Crystal & Symmetry & Case & Method & Remark & Result \\
\hline
monoclinic PdBi₂ & - & (110) slab, slab thickness = 8.2 Å & r2SCAN & doubtful: it includes the strain energy of another functional's geometry & surface energy σ 0.7 J m⁻² \\
Mo₃NbTaTi & Cmm2 & (010) slab, slab thickness = 9.1 Å & r²SCAN+rVV10 & - & average DOS within approximately ±0.2 eV of the Fermi level 0.951 states/eV per atom \\
In₂S₃ & R-3c & (0001) slab, slab thickness = 8.8 Å & PBEsol & - & ionization potential 6.8 eV \\
HgZnSTe & R3m & - & PBEsol & - & atomic volume 26 Å³/atom \\
fcc Ir & Fm-3m & Pd substituting for Ir, 1 in 27 & PBE & - & energy of substitution 0.5 eV \\
SnO₂ & Cmmm & neutral Sn vacancy (VSn) (site 2 of 2), in-plane strain: -2.4% biaxial, plane: (110), cell size: 24 atoms, μ_O at the O-rich limit & MACE-MPA-0+D3(BJ) (machine-learned potential) & - & energy of formation 6.5 eV \\
Mg₂BaN₂ & P2/m & (110) slab, slab thickness = 8.0 Å & PBE & - & average nearest-neighbor distance 2.175 angstrom; slab thickness d between the centres of the outermost atoms 5.718 angstrom; closest atom–atom distance 2.012 angstrom \\
SnHfS₄ & Imma & (110) slab, slab thickness = 10.2 Å & HSE06@PBE & - & theoretical lowest direct bandgap 1.982 eV \\
AgNa₃O & R-3m & Hg replacing Ag (HgAg), substitution level 1/7 & PBEsol & - & unit cell dimension a 6.506 angstrom; lattice parameter c 7.987 angstrom; average distance from the dopant site to its 12 nearest neighbors 3.334 angstrom; change in cell volume per atom 0.434 % \\
Al₄Co & R-3m & (10-11) slab, slab thickness = 4.9 Å & PW91 & - & total magnetic moment per atom 0.2 μB per atom \\
YGe2InTe5 & P3m1 & neutral Ge vacancy (site 1 of 2), 36-atom cell & rev-vdW-DF2 & - & theoretical largest eigenvalue gap in the neighborhood of the Fermi level 0.233 eV; theoretical energy of the lowest unoccupied state relative to the highest occupied state 0.000 eV \\
Nb₂CN & Amm2 & - & r2SCAN & - & unit cell dimension a 5.722 angstrom; b-axis lattice constant 3.006 angstrom; lattice parameter c 15.60 angstrom; theoretical density 7.866 g/cm^3; average nearest-neighbor distance 2.231 angstrom; avg. distance from C to its 6 NNs 2.244 angstrom \\
Li₉Ge₄ & P6₃/mmc & - & PW91 & - & average DOS within approximately ±0.4 eV of the Fermi level 0.206 states/eV per atom \\
InAuTe₂ & P3m1 & (11-20) slab, slab thickness = 6.9 Å & PET-OMat-S (machine-learned potential) & - & surface energy σ 0.2 J m⁻² \\
Ni₂CaAs₂ & I4/mmm & Si replacing As (SiAs), substitution level 1/10 & LDA & - & average DOS within approximately ±0.4 eV of the Fermi level 0.561 states/eV per atom \\
PbSiCTe & - & neutral Te-on-Pb antisite (TePb) in a sheet, 36 atoms per supercell & PBE & doubtful & work function Φ 3.4 eV \\